DFT results

- amorphous InZnO_x (In/Zn = 1/2), O atom (bonded to 2 In and 1 Zn; 3.63 Å from the defect) at an O vacancy (charge 0; the missing O was bonded to 2 In and 2 Zn; nearest metals Zn at 1.7 Å, In at 1.8 Å, In at 2.1 Å, Zn at 2.9 Å and Zn at 3.5 Å): LAK on r²SCAN geometries (remark: such values missed their lab check; a learned potential made the glass; it may ionize in a larger cell) ¹⁷O NMR quadrupolar coupling parameter C_Q 3.24 MHz
- amorphous Al2O3 with 7.2 OH per nm², reaction C2H5O* + H2 → EtOH + H* at a full inhibitor layer of ethanol (bound by EtOH + OH* → C2H5O* + H2O; 5.4 per nm²), 1.11 nm² cell, gas at 10 Pa: transition-state theory on r²SCAN+rVV10 (remark: this method missed its lab check on layers' densities and losses; one patch of a glass that a learned potential made; the loss may only thin the layer; the reference surface relaxed to a lower form; the slab has a lower form) log10 of the site-normalised net rate (s⁻¹) at 150 °C, parallel reactions not considered -17.8, log10 of the site-normalised net rate (s⁻¹) at 250 °C, parallel reactions not considered -13.0, log10 of the site-normalised net rate (s⁻¹) at 350 °C, parallel reactions not considered -9.8, log10 of the site-normalised net rate (s⁻¹) at 450 °C, parallel reactions not considered -7.9